Simulation summary

| crystal | system | method | remark | average distance between the defect P atom and 2 neighboring C atoms [Å] | total magnetic moment (spin contribution) [μB] |
|---|---|---|---|---|---|
| 4H-silicon carbide | Si-site P adjacent to a vacant Si site, 4H, q = 0, Cs symmetry | r2SCAN meta-GGA | the ground state's spin is unsure | 1.789 | 3 |